Computed values

PET-MAD-S 1.6 (machine-learned potential) run on YCu2Sn (Fm-3m) (remark: without LO-TO splitting) finished: top zone-centre optical mode = 183 cm^-1
rVV10 run on YHBr2 (P63/mmc) finished: harmonic mean of the directional hole effective masses = 1.215 m_0, Hill shear modulus = 18.05 GPa, Young's modulus E in the Hill approximation = 45.42 GPa, elastic tensor component C11 = 96.25 GPa, elastic tensor component C12 = 25.65 GPa
GGA-PBEsol run on I5Rb2STa (I4mm), at the lattice parameters of Rb2TaSBr5 finished: wavenumber of the lowest-lying optical phonon at the Brillouin zone centre (negative if imaginary) = -35.41 cm^-1
optPBE-vdW run on Ag2GeHgS3Te (Cm), +1.5% equibiaxial strain in (001) finished: strain energy per atom = 1.210 meV atom⁻¹, mean biaxial stress (tension positive) = 0.512 GPa
r²SCAN run on CaO2 (C2/c), uniaxial strain ε = +1% along [010] finished: computed smallest valence-to-conduction band gap at the same k-point = 3.726 eV
HSE06 run on Cs2LiNaS2 (C2/m) finished: electron effective mass m* = 0.33 m_0
GGA-PBEsol run on Ag4In2ScTi5 (I4/mmm) finished: Poisson's ratio (Hill) = 0.321, longitudinal wave velocity of the polycrystalline aggregate = 4.810 km s⁻¹, polycrystalline shear wave velocity = 2.471 km s⁻¹, Debye temperature from elastic constants = 317.0 K
PET-OMAD-S+D3(BJ) (machine-learned potential) run on Zn2Cd3SSe4 (Imm2), +0.75% biaxial strain in the (001) plane finished: strain energy per atom = 0.440 meV atom⁻¹, mean biaxial stress (tension positive) = 0.381 GPa
r²SCAN run on YPtP (P-6m2) finished: V/N = 19.0 Å³ per atom
GGA-PBEsol run on HfIn2Pd (P4/mmm) finished: V/N = 19.0 Å³ per atom
PET-OMAD-S (machine-learned potential) run on Ge5Sn (I-4m2) finished: V/N = 24.7 Å³ per atom
LDA run on ordered ZnS0.25Se0.75 (P3m1), at 1.5 gigapascals finished: computed smallest valence-to-conduction band gap at the same k-point = 1.193 eV
HSE06 run on Cs2SrF4 (I4/mmm), -1% biaxial strain in the (001) plane finished: computed smallest valence-to-conduction band gap at the same k-point = 7.710 eV, strain energy per atom = 1.048 meV atom⁻¹, mean biaxial stress (tension positive) = -0.701 GPa
HSE06+D3(BJ) run on ScGeSe3 (R-3) finished: electron effective mass m* = 0.72 m_0
r²SCAN run on Sr2CuIn3 (Cm), on the lattice of Sr2AuIn3 finished: DOS near E_F (about ±0.2 eV) = 0.508 states/eV per atom, Drude plasma energy ħω_p averaged over directions = 3.364 eV, (ρλ)_avg over directions = 22.90 10⁻¹⁶ Ω m²
PET-MAD-S 1.6 (machine-learned potential) run on Mg2C3 (Pnnm), +6.75% shear strain between [001] and [010] finished: strain energy per atom = 4.888 meV atom⁻¹, shear stress = 1.801 GPa
GGA-PBEsol run on AgBa2 (P-3m1) finished: DOS near E_F (about ±0.2 eV) = 0.972 states/eV per atom, mean Fermi velocity ⟨v_F⟩ = 3.782 10⁵ m/s, Hill shear modulus = 4.97 GPa, Young's modulus E in the Hill approximation = 13.00 GPa, elastic tensor component C11 = 21.13 GPa, elastic tensor component C12 = 7.51 GPa
HSE06 run on NbTi3Sb2P2 (P3m1) finished: DOS near E_F (about ±0.2 eV) = 0.316 states/eV per atom
r²SCAN run on AuGaHf (F-43m) finished: harmonic mean of the directional hole effective masses = 0.688 m_0
HISS run on ScAu2Sb (I4/mmm) finished: DOS near E_F (about ±0.2 eV) = 0.308 states/eV per atom, mean Fermi velocity ⟨v_F⟩ = 9.518 10⁵ m/s
r²SCAN run on CCa2GeOs2Si (Cm) finished: avg. distance from Ge to its 4 NNs = 2.545 Å, avg. distance from Si to its 4 NNs = 2.474 Å
r²SCAN run on Al2As3Ga4P3 (P-4m2), uniaxial strain ε = +4.5% along [100] (remark: without LO-TO splitting) finished: top zone-centre optical mode = 426 cm^-1
HSE06 run on VCr7 (Pm-3) finished: DOS near E_F (about ±0.4 eV) = 0.580 states/eV per atom, highest zone-center phonon frequency of the computed cell = 360.6 cm^-1, alloy formation energy referenced to the Pm-3n phases of chromium and vanadium = 10.10 meV atom⁻¹
PBEsol0 run on Al2As3In2P (P-4m2) finished: computed band gap E_g = 2.29 eV